Computed values

At the r2SCAN+SOC level, cubic ZnCuCoTi in F-43m, no. 216 shows a magnetic moment per atom of 0.4 μ_B/atom.
At the DFT (r2SCAN) level, Cu4CrTe3Se in Cm shows a magnetic moment per atom of 0.2 μ_B/atom.
According to DFT-PBEsol, Nb2MnCu9 in P4/mmm (remark: not the ground state) has a magnetic moment per atom of 0.4 μ_B/atom.
According to DFT-PBEsol, NaRuBiSbO6 in R3 (+1.2% biaxial strain in the (0001) plane) has a magnetic moment per atom of 0.1 μ_B/atom.
According to DFT (LDA), orthorhombic WNb2TiSe8 in Pmm2, no. 25 (remark: doubtful) has a magnetic moment per atom of 0.0 μ_B/atom.
According to r2SCAN+rVV10, HfPdMn in I4mm (remark: not the ground state) has a magnetic moment per atom of 1.2 μ_B/atom.
At the DFT-PBEsol level, cubic MoNbBa2O6 in Fm-3m, no. 225 (10 GPa) (remark: not the ground state; doubtful: a reported test of magnetic order or of stability may not show what is said of it) shows a magnetic moment per atom of 0.0 μ_B/atom.
According to LDA (VWN), Ag2RuBr6 in R-3 has a magnetic moment per atom of 0.2 μ_B/atom.
According to hybrid DFT (HSE06), tetragonal CuIr6Fe in P4/mmm, no. 123 (with the lattice vectors of FePt6Cu) has a magnetic moment per atom of 0.8 μ_B/atom.
According to DFT (r2SCAN), monoclinic Sn4Co3 in C2/m, no. 12 (FM state) has a magnetic moment per atom of 0.3 μ_B/atom.
According to hybrid DFT (HSE06), orthorhombic FeCaOS in Cmc2_1, no. 36 has a magnetic moment per atom of 0.0 μ_B/atom.
According to hybrid DFT (HSE06), tetragonal Ni2Co3 in P4/mmm, no. 123 has a magnetic moment per atom of 1.4 μ_B/atom. Experiment gives Co0.6Ni0.4 (alloy, Fm-3m) a saturation moment per atom of 1.33 μB.
At the DFT (r2SCAN) level, hexagonal Ni7Zr in P-6m2, no. 187 shows a magnetic moment per atom of 0.3 μ_B/atom.
At the DFT-PBEsol level, trigonal Cr3Ta3C2N4 in P3m1, no. 156 shows a magnetic moment per atom of 0.4 μ_B/atom.
At the BEEF-vdW level, Ni3Sn-type InNi3 (4 GPa) shows a magnetic moment per atom of 0.1 μ_B/atom.
According to DFT (r2SCAN), tetragonal Co3Mo in I4/mmm, no. 139 has a magnetic moment per atom of 0.6 μ_B/atom.
At the DFT-PBEsol level, tetragonal Rh2CrMg in P4/mmm, no. 123 shows a magnetic moment per atom of 0.6 μ_B/atom.
According to DFT-PBEsol, tetragonal In2Ni2Co2CdMg in P-4m2, no. 115 (6 GPa) has a magnetic moment per atom of 0.1 μ_B/atom.
According to MS0, tetragonal AlNi6Cr in P4/mmm, no. 123 has a magnetic moment per atom of 0.5 μ_B/atom.
At the BEEF-vdW level, tetragonal PdMn7N2 in P4/mmm, no. 123 (remark: not the ground state; doubtful) shows a magnetic moment per atom of 0.7 μ_B/atom.
According to GAM, HgFe in P4/mmm (on the lattice of PtFe) has a magnetic moment per atom of 0.0 μ_B/atom.
According to DFT (LDA), tetragonal PdU2C2 in I4/mmm, no. 139 has a magnetic moment per atom of 0.5 μ_B/atom.
At the DFT-PBEsol level, tetragonal Nb2NiLaO7F in P4/mmm, no. 123 shows a magnetic moment per atom of 0.2 μ_B/atom.
At the PBE0 level, CoTiCl6 in R-3 shows a magnetic moment per atom of 0.4 μ_B/atom.